compound  functional  remark  result
single Co adatom on a coherently strained Cu bilayer on a substrate of Ir(111)  transition-state theory on r2SCAN+rVV10  not checked against measurements; the added element's arrangement is assumed; only a scale, as the barrier is under 3 kT  per-path rate constant for hopping in the lowest-barrier direction at 25 °C 4.8e+11 s⁻¹; per-path rate constant for hopping in the lowest-barrier direction at 100 °C 7.6e+11 s⁻¹; per-path rate constant for hopping in the lowest-barrier direction at 250 °C 1.3e+12 s⁻¹; per-path rate constant for hopping in the lowest-barrier direction at 400 °C 1.7e+12 s⁻¹
a single Zn adatom on Ru(0001), with a full layer of H in fcc hollows  transition-state theory on rev-vdW-DF2 with r2SCAN+rVV10's prefactor  the same calculation in r2SCAN+rVV10 missed its lab check on barriers  per-path rate constant for hopping in the lowest-barrier direction at 25 °C 1.6e+11 s⁻¹; per-path rate constant for hopping in the lowest-barrier direction at 100 °C 3.5e+11 s⁻¹